Calculated properties

- Ba3IrO6 (space group P21/c), (011) surface, on: anion: r2SCAN meta-GGA ΔE_H* (anion site) -1.09 eV
- cubic Ba$_{2}$MgMoO$_{6}$(110) surface (space group #225), on: anion: r2SCAN+U ΔE_H* (anion site) -0.75 eV
- Rb8Mo3O12(AsO4) (space group P-1), (001) surface, on: anion: r2SCAN meta-GGA ΔE_H* (anion site) -2.52 eV
- triclinic Nb$_{3}$O$_{24}$Sc$_{11}$($\bar{1}$12) surface (space group #1): r2SCAN meta-GGA ΔE_H* (anion site) -0.01 eV
- CaFeGe2O6 (space group C2/c), (110) surface: r2SCAN+U ΔE_H* (anion site) 0.68 eV
- trippkeite (copper(II) metaarsenite), (001)-oriented surface, on: anion: r2SCAN meta-GGA ΔE_H* (anion site) -1.33 eV
- monoclinic O$_{5}$Ti$_{2}$V(10$\bar{1}$) surface (space group #15): r2SCAN+U ΔE_H* (anion site) -0.41 eV
- triclinic Na$_{15}$O$_{20}$W$_{4}$(010) surface (space group #2), on: anion: r2SCAN+U ΔE_H* (anion site) -2.57 eV
- triclinic MgO$_{13}$Sr$_{4}$V$_{3}$(010) surface (space group #2), on: anion: r2SCAN+U ΔE_H* (anion site) -2.72 eV
- quadruple perovskite calcium copper titanium oxide(100) surface, on: anion: r2SCAN meta-GGA ΔE_H* (anion site) -0.70 eV
- orthorhombic NiO$_{24}$Ti$_{11}$(100) surface (space group #71), on: anion: r2SCAN+U ΔE_H* (anion site) -2.76 eV
- MoO3 (space group P212121), (001) surface, on: anion: r2SCAN meta-GGA ΔE_H* (anion site) -1.07 eV
- orthorhombic Ce$_{2}$Ge$_{4}$O$_{16}$PbTh(101) surface (space group #21), on: anion: r2SCAN meta-GGA ΔE_H* (anion site) -1.93 eV
- tetragonal CoGe$_{2}$O$_{6}$(110) surface (space group #136), on: anion: r2SCAN meta-GGA ΔE_H* (anion site) -2.45 eV
- rhombohedral BiMg$_{2}$O$_{6}$Sc(11$\bar{2}$0) surface (space group #146), on: anion: r2SCAN meta-GGA ΔE_H* (anion site) -2.59 eV
- trigonal Bi$_{2}$CaO$_{6}$(0001) surface (space group #162), on: anion: r2SCAN meta-GGA ΔE_H* (anion site) -1.09 eV
- monoclinic CoGa$_{2}$Nb$_{9}$O$_{48}$Sc$_{9}$Ta$_{3}$(010) surface (space group #3): r2SCAN meta-GGA ΔE_H* (anion site) -2.69 eV
- orthorhombic barium metatitanate(010) surface: r2SCAN meta-GGA ΔE_H* (anion site) 0.28 eV
- tetragonal V$_{2}$O$_{5}$ (divanadium pentoxide) (space group #135), (111)-oriented surface, on: anion: r2SCAN+U ΔE_H* (anion site) -1.17 eV
- tetragonal Mg$_{2}$MnO$_{4}$(110) surface (space group #91), on: anion: r2SCAN meta-GGA ΔE_H* (anion site) -0.76 eV
- trigonal MnO$_{6}$TeZn(0001) surface (space group #149), on: anion: r2SCAN+U ΔE_H* (anion site) -1.09 eV
- tetragonal BiCeHf$_{6}$O$_{32}$Si$_{8}$(110) surface (space group #121), on: anion: r2SCAN meta-GGA ΔE_H* (anion site) -2.53 eV
- cubic CeO$_{6}$OsRa$_{2}$(100) surface (space group #225), on: anion: r2SCAN meta-GGA ΔE_H* (anion site) -1.15 eV
- monoclinic BiHf$_{2}$InO$_{8}$(120) surface (space group #3), on: anion: r2SCAN meta-GGA ΔE_H* (anion site) -2.16 eV